| Formula | Case | Method | Remark | Stable defect charge from VBM to CBM of amorphous InGa$_3$Zn$_2$O$_8$ [e] |
|---|---|---|---|---|
| O vacancy with added H near the amorphous HfO$_2$/amorphous InGa$_3$Zn$_2$O$_8$ interface | 2.0 Å into the amorphous HfO2 from interface 1 | hybrid DFT (HSE06) | one site in one model; shallow levels aren't counted; the passivant doesn't stay bonded at the defect; includes a wider rearrangement of the stack | 3 |
| an O vacancy with added 2 H near the interface of amorphous Al2O3 on amorphous InGa3Zn2O8 | 0.4 Å into the amorphous Al2O3 from interface 2 | DFT (r2SCAN) | one site in one model; shallow levels aren't counted; the passivant doesn't stay bonded at the defect; includes a wider rearrangement of the stack | 4 |